DFT results

compound & system & method & remark & result \\
\hline
clean W(110) surface & reaction [C4H7O]* + Mo(cht)(CO)3 → [C4H7O]Mo(cht)(CO)2* + CO (Mo(cht)(CO)3 = tricarbonyl(cycloheptatriene)molybdenum) at a full inhibitor layer of butanal (bound by butanal → C4H7O* + ½ H2; 4.0 per nm²), less one molecule per cell,, 1.48 nm² surface unit cell & optB88-vdW//r2SCAN+rVV10 & not checked against measurements; a spectator ligand has slipped on or left its metal; an unconfirmed saddle & transition-state level, with the zero of energy at the separated reactants -0.72 eV; activation energy from the adsorbed state 1.79 eV \\
amorphous HfO₂ with 6.7×10¹⁴ OH/cm² & reaction O-H* + GaCl3 → O-GaCl2* + HCl, at a gas pressure of 10 Pa, in a 1.19 nm² simulation cell & transition-state theory on r2SCAN+rVV10 & this method missed its lab check on sticking probabilities; a by-product's leaving isn't counted; a lower path may exist; an upper limit; includes a surface proton's move; one patch of a glass that a learned potential made; the adsorbed product is no minimum; the products lie above the transition state; the saddle covers only an earlier part of the step; with estimated vibrations & log10 of net reaction events per site per second at 150 °C, disregarding competing reactions -2.0; log10 of net reaction events per site per second at 250 °C, disregarding competing reactions 0.8; log10 of net reaction events per site per second at 350 °C, disregarding competing reactions 2.6; log10 of net reaction events per site per second at 450 °C, disregarding competing reactions 3.8 \\